Computed values

Compound	System	Functional	Remark	Result
reaction cyclo[C(C(C)(CH))CHCHCCHCH]* → CHCHC(C(C)(CH))CHCHC* on Ru(10-11)	-	harmonic transition-state theory on optB88-vdW//rev-vdW-DF2	the same calculation in rev-vdW-DF2 missed its lab check on barriers	200 °C forward rate constant, log10(k/s⁻¹) 2.7; 300 °C forward rate constant, log10(k/s⁻¹) 4.6; 400 °C forward rate constant, log10(k/s⁻¹) 5.9; common logarithm of the rate constant of the back reaction in s⁻¹ at 300 °C 1.7
MoO2Cl2 adsorbed on a clean amorphous InGaZnO4 surface	coverage 0.86 per nm², reacted: split into MoO2Cl (on Ga and O) and Cl (on Zn), 1 Mo-Cl bond opened	HSE06-D3//r²SCAN+rVV10	not checked against measurements; one small patch, and a learned potential made the glass; other products may be lower	adsorption energy of the reacted state relative to the gas-phase molecule (negative if exothermic) -3.51 eV